Calculated properties

[G0W0@ωB97X-D3(BJ)//ωB97X-D3(BJ)] gaseous RhCp(cod), name: (1,5-cyclooctadiene)(cyclopentadienyl)rhodium (remark: not checked against measurements): binding energy of occupied level 19 (counted from the highest, with levels of like energy grouped) = 16.2 eV, binding energy of occupied level 20 (counted from the highest, with levels of like energy grouped) = 16.9 eV, binding energy of occupied level 21 (counted from the highest, with levels of like energy grouped) = 17.4 eV, binding energy of occupied level 22 (counted from the highest, with levels of like energy grouped) = 17.8 eV, binding energy of occupied level 23 (counted from the highest, with levels of like energy grouped) = 19.2 eV, binding energy of occupied level 24 (counted from the highest, with levels of like energy grouped) = 21.1 eV